Simulation summary

Formula  Space group  Theory  Calculated band-gap energy [eV]
W2Pd2AgAu  Imma  LDA  0.0